{"compound": "Na3CuO2", "space_group": "Ibam", "method": "TASK", "computed excess of the least direct gap over the band gap in TASK [eV]": 0.08}
{"compound": "ordered Hg0.4Cd0.4Zn0.2Te", "space_group": "#5", "method": "TASK", "computed excess of the least direct gap over the band gap in TASK [eV]": 0.00}